Computed values

According to PET-OMAD-S (machine-learned potential), PtGe (platinum germanide) in F4̄3m, no. 216 has a bulk elastic modulus of 113 GPa.
At the rigid-ion Morse (force field) level, MgZnSiO₄ in Imma, no. 74 shows a bulk elastic modulus of 189 GPa.
At the PET-MAD-S 1.6 (machine-learned potential) level, Nb₅MoC₃P₃ in P3m1, no. 156 shows a bulk elastic modulus of 229 GPa.
According to PET-OMat-S+D3(BJ) (machine-learned potential), SC16 GaAs in Pa-3 has a bulk elastic modulus of 64 GPa. When GaAs (zincblende, F-43m) is measured, the bulk modulus is 75.5 GPa (300 K).